Calculated properties

Ir(CH$_2$CHCH$_2$)(CO)$_3$ + H$_2$O → IrH(CH$_2$CHCH$_2$)(OH)(CO)$_3$ (gas phase, oxidative addition)
functional: ωB97X-D3(BJ)
Ir-H Mayer BO (bond formed, product): 0.83